{"compound": "ZrRhAl5", "space_group": "P4/mmm", "method": "DFT-HSE06", "bulk modulus [GPa]": 123}